Computed values

## SnN2 (Pa-3), neutral N vacancy (V(N)), periodic cell with 24 atoms
rVV10 results
remark: doubtful
total magnetization of the cell: 0.002 μ_B
maximum site-projected spin moment: 0.000 μ_B

## fischesserite (Ag3AuSe2), Hg substitutional on Au (Hg(Au)), site fraction 1/4
mBEEF results
remark: doubtful: it includes the strain energy of another functional's geometry
substitution energy: 0.92 eV

## Ca5InGa2 (Fmmm), neutral native Ca interstitial (Ca(i)), supercell size: 32 atoms, reference: pure elements
BEEF-vdW results
remark: doubtful: it includes the strain energy of another functional's geometry
ΔEf: 1.04 eV

## W2Rh3Zn (P4/mmm)
r2SCAN results
atomic volume: 14.2 Å³/atom

## Au3Bi5Sb (10-10) surface (P31m), 11.7 Å thick film
vdW-DF-cx results
work function φ: 4.03 eV

## TiV3 (Fm-3m), neutral Ti vacancy (Vac(Ti)), periodic cell with 32 atoms
r2SCAN results
average nearest-neighbor outward relaxation at the defect site: -0.268 angstrom
maximum host-atom displacement: 0.268 angstrom

## MgSc3Pt2 (Pmc21), neutral Pt vacancy (next to 4 Mg and 5 Sc), 24-atom cell
optB88-vdW results
D(E) averaged from about 0.4 eV below to about 0.4 eV above EF: 0.928 states/eV per atom

## Ba2SrMg3O6 (C2)
HSEsol results
polycrystalline transverse sound velocity: 3.075 km s⁻¹
Debye temperature from elastic wave velocities: 406.4 K

## InGaSb2 (C222), Sn substituting for In (site 2 of 2), 1 in 9
r2SCAN+SOC results
remark: doubtful: the cells may differ in a second way, such as a distortion that only some of them made, so their differences needn't come from the stated change
D(E) averaged from about 0.4 eV below to about 0.4 eV above EF: 0.402 states/eV per atom

## Ni2ZrGe2 (P4/nmm), Al substitutional on Ge (Al(Ge)) (5-fold site), site fraction 1/16
r2SCAN+SOC results
D(E) averaged from about 0.4 eV below to about 0.4 eV above EF: 0.511 states/eV per atom

## RbK2P (110) surface (Fm-3m), 14.0 Å thick film
LDA results
calculated E_gap: 0.18 eV

## Nb5VW4 (101) surface (P4/mmm), 12.5 Å thick film
rev-vdW-DF2 results
remark: doubtful: it includes the strain energy of another functional's geometry
surface formation energy: 3.41 J m⁻²

## Mn2ZnAl (P4/mmm)
PET-OMat-S (machine-learned potential) results
C44: 107.1 GPa
VRH Poisson's ratio: 0.230
polycrystalline longitudinal sound velocity: 5.662 km s⁻¹
polycrystalline transverse sound velocity: 3.353 km s⁻¹
Debye temperature from elastic wave velocities: 466.4 K

## ThNCl (100) surface (P4/nmm), 12.1 Å thick film
HSE12+SOC results
electron affinity: 1.38 eV

## MgFe2 (10-10) surface (P6_3/mmc), 12.4 Å thick film
PBEsol results
work function φ: 3.94 eV

## CsRbTe3 (110) surface (Cmc2_1), 6.8 Å thick film
PBEsol results
VBM depth below vacuum: 4.05 eV